{"formula": "ordered Ge₀.₂₅Si₀.₇₅O₂", "sg": "P4̄, No. 81", "case": "(001) in-plane biaxial strain of +1.6%", "xc": "DFT-PBEsol", "remark": "doubtful", "hole mass (harmonic mean over directions) [m_e]": 4.481}
{"formula": "zinc-blende SnC", "xc": "PET-MAD-S 1.6 (machine-learned potential)", "formation energy [eV per atom]": 0.73}
{"formula": "In₂GaAlAs₄", "sg": "P3m1, No. 156", "xc": "MACE-MPA-0 (machine-learned potential)", "formation energy [eV per atom]": -0.31}
{"formula": "B4 MgO", "case": "(112̄0) in-plane biaxial strain of +1%", "xc": "DFT-PBEsol", "strain normal to the (11-20) plane [%]": -1.016}
{"formula": "ReMoS₂Se₂", "sg": "P3m1, No. 156", "xc": "DFT-r2SCAN", "remark": "doubtful: it includes the strain energy of another functional's geometry", "formation energy [eV per atom]": -0.52}
{"formula": "anatase TiO₂", "case": "biaxially strained by +2% in the (001) plane, cell otherwise fixed", "xc": "PET-OMat-S (machine-learned potential)", "energy relative to the unstrained cell [meV/atom]": 12.95, "mean in-plane stress, positive in tension [GPa]": 8.368}
{"formula": "SnSi₂Ge₃", "sg": "P3m1, No. 156", "case": "(112̄0) in-plane biaxial strain of -2.4%", "xc": "PET-OMat-S (machine-learned potential)", "energy relative to the unstrained cell [meV/atom]": 11.73, "mean in-plane stress, positive in tension [GPa]": -3.224}
{"formula": "Fe2CoNi2", "sg": "R-3m", "xc": "MACE-MPA-0 (machine-learned potential)", "volume [Å³ per atom]": 11.5}
{"formula": "ordered Sn₀.₁₂₅Si₀.₈₇₅C", "sg": "Pm, No. 6", "case": "strained +4.5% in shear between [010] and [001]", "xc": "DFT-PBEsol", "electron effective mass [electron masses]": 0.35}
{"formula": "TaAsBr", "sg": "P-3m1", "case": "on the lattice of TaPBr", "xc": "PBE+D3(BJ)", "density of states within about 0.4 eV of the Fermi level [states/eV per atom]": 0.446}
{"formula": "MnRhAs", "sg": "P6̄2m, No. 189", "xc": "LAK", "magnetic moment [μB per atom]": 1.32}
{"formula": "tetragonal HfO₂", "case": "biaxially strained by -3% in the (001) plane, cell otherwise fixed", "xc": "DFT-PBEsol", "remark": "doubtful", "static dielectric constant": 28.9, "measured": "unstrained HfO2 (phase not stated): static permittivity = 25 (298 K)"}